Q: What does HSE06 give for silver diffusing interstitially in GaSb (singly positive)?
A: The 3D migration barrier is 0.27 eV.

Q: What does r2SCAN give for the (211) surface of PdPb2 (I4/mcm) (ending in Pd over Pb)?
A: The work function Φ is 4.01 eV.

Q: What does r²SCAN with HSE06 band edges give for platinum on a lattice site in diamond (C) (under the most favorable growth conditions for the defect)?
A: The ΔE_f(q = +2) with the Fermi energy at the VBM is 9.13 eV, the ΔE_f(q = +1) with the Fermi energy at the VBM is 10.52 eV, the ΔE_f(q = 0) with the Fermi energy at the VBM is 13.16 eV, the ΔE_f(q = -1) with the Fermi energy at the VBM is 17.18 eV and the ΔE_f(q = -2) with the Fermi energy at the VBM is 22.27 eV.

Task: estimate the r²SCAN with HSE06 band edges result for Sb on O's site in Ca3SbBO3 (P63/mmc) (remark: further charges may be stable).
Answer: (2+/+) double donor level above the valence band 0.46 eV, (2+/+) double donor level below the conduction band 2.44 eV, (+/−) transition level above the valence band 2.02 eV and (+/−) transition level below the conduction band 0.88 eV